First-principles data

We ran PBEsol on the point defect Hg(Zn) (next to 12 Zn) in VZn7 in Fm-3m (sublattice concentration 1/28) (remark: doubtful) and found that its density of states within about 0.4 eV of the Fermi energy is 0.459 states/eV per atom, its spin polarization ratio near the Fermi energy is -1.73 %, its net spin magnetic moment per cell is 0.919 μ_B and its largest local spin magnetic moment μ_spin is 0.959 μ_B.
We ran HSE06 on Eu substituting for Sr in SrLa4 in I4/mmm (1 in 5) and found that its spin polarization ratio near the Fermi energy is 23.82 %, its net spin magnetic moment per cell is 4.942 μ_B and its largest local spin magnetic moment μ_spin is 7.462 μ_B.
When Zr substituting for Y in Y2CuO4 in Cmce (1 in 8) is calculated with vdW-DF3-opt1, the density of states within about 0.4 eV of the Fermi energy is 0.128 states/eV per atom.
When the point defect v(Al)^0 in YSc2Al in P4/mmm (32-atom supercell) is calculated with r2SCAN, the density of states within about 0.4 eV of the Fermi energy is 1.328 states/eV per atom.
When LaRu2SiAs in I4mm is calculated with PET-OMAD-S (machine-learned potential), the lowest zone-centre optic mode frequency (negative when imaginary) is 101.4 1/cm.
When CoPt2Ni3(11-20) surface in P3m1 (7.9 Å slab) is calculated with r2SCAN, the surface energy is 2.09 J m⁻².
When the (100) surface of NbPd in C2/m (13.6 Å film) is calculated with r2SCAN, the density of states within about 0.2 eV of the Fermi energy is 0.893 states/eV per atom.
When LuBiO3 in Pnma is calculated with r2SCAN, the hole conductivity effective mass (directional harmonic mean) is 1.582 m_e.
We ran r2SCAN+D3(BJ) on the point defect v(In)^0 (site 5 of 5) in In5GaPSb5 in Cm (vs. pure elements, 36 atoms/cell) (remark: doubtful) and found that its E_form is 2.39 eV.
We ran HSE06 on SrInAlTe4(100) surface in P4/nbm (8.2 Å slab) and found that its EA is 3.83 eV.
When Al2SiSe in I-42d is calculated with HSE03, the average electron effective mass is 0.35 m_e.
When Sc8Se6Te3S3 in P2/m is calculated with HSE06+D3, the calculated band gap is 1.32 eV.
We ran HSE06 on a (100) film of LuFe4Ge2 (about 10 Å thick) and found that its calculated band gap is 0.00 eV.
We ran rev-vdW-DF2 on Mo3S2Se4 in Cm (remark: doubtful) and found that its average electron effective mass is 0.62 m_e.
We ran SG4 on Au substituting for Zn in Ti3WZn2 in P4/mmm (1 in 8) and found that its density of states within about 0.4 eV of the Fermi energy is 0.906 states/eV per atom.
When the point defect O(i)^0 in Ba2TiRuO6 in I4/mmm (30-atom supercell) is calculated with r2SCAN, the density of states within about 0.4 eV of the Fermi energy is 0.174 states/eV per atom, the spin polarization ratio near the Fermi energy is -97.15 %, the net spin magnetic moment per cell is 6 μ_B and the largest local spin magnetic moment μ_spin is 1.276 μ_B.
When Zr5In in Cmmm is calculated with HISS, the calculated band gap is 0.00 eV.
When the point defect Au(Ni)^0 in Ni4AuS8 in F-43m (vs. pure elements, 26 atoms/cell) is calculated with r2SCAN+rVV10, the E_form is 2.04 eV.
When BaAg2SiSe2Te2(100) surface in C2 (14.7 Å slab) is calculated with vdW-DF-cx (remark: doubtful: the cells may differ in a second way, such as a distortion that only some of them made, so their differences needn't come from the stated change), the EA is 3.72 eV.
We ran PBEsol on GaAl4P2As3 in I-4m2 (remark: without LO-TO splitting) and found that its highest Γ-point phonon frequency is 428 1/cm.
When the point defect Sb(Sn) in YScPd4Sn2 in R-3m (sublattice concentration 1/8) is calculated with SevenNet-l3i5 (machine-learned potential), the ΔE_sub is -0.21 eV.
We ran rVV10 on a two-dimensional structure of RhBr3 in C2/m (4-layer-thick film) and found that its ionization potential (IP) is 6.12 eV.
When a neutral Sn interstitial in Pb5Sn3SSe7 in Pm (32-atom cell) is calculated with r2SCAN, the maximum host-atom displacement Δr_max is 2.191 Å.
We ran PBEsol on Fe4IrAl5 in P4/mmm and found that its bulk modulus B_0 is 201 GPa.
When Rh substituting for Ru in RuO2 in Pa-3 (1 in 8) is calculated with r2SCAN+D3(BJ)-ATM, the ΔE_sub is 0.41 eV.
We ran LDA on LaCoPO(100) surface in P4/nmm (9.7 Å slab) and found that its electron work function is 3.88 eV.
We ran PET-OMat-S (machine-learned potential) on PtAgCu2 in P4/mmm and found that its Voigt–Reuss–Hill shear modulus is 51.62 GPa, its E_Hill is 138.1 GPa, its c11 is 216.2 GPa, its c12 is 95.33 GPa, its c13 is 126.0 GPa and its c33 is 158.7 GPa.
We ran PBEsol on Lu substituting for Ba in Ba2LaRuO6 in P-1 (12.5% Lu) (remark: not the ground state) and found that its unit-cell edge length a is 5.901 Å, its b-axis length is 5.968 Å, its unit-cell edge length c is 6.003 Å, its average distance from the dopant site to its 12 nearest neighbors is 2.850 Å and its relative variation of the volume per atom is -2.130 %.
We ran HSE06+D3(BJ) on the point defect Cu(i)^0 in CdHg2S2Se in C2 (vs. pure elements, 24 atoms/cell) (remark: doubtful: it includes the strain energy of another functional's geometry) and found that its E_form is 1.24 eV.
We ran PET-OMat-S (machine-learned potential) on Hf2CoSi2 in C2/m and found that its lowest zone-centre optic mode frequency (negative when imaginary) is 94.55 1/cm.
When Zr substituting for Y in YGe2TaO8 in I-4m2 (1 in 4) is calculated with PBEsol, the calculated width of the largest electronic gap close to E_F is 3.836 eV and the calculated ε(lowest unoccupied) − ε(highest occupied) is 0.000 eV.
When the (100) surface of TiPt3 in I4/mmm (5.8 Å film) is calculated with PBEsol, the calculated band gap is 0.00 eV.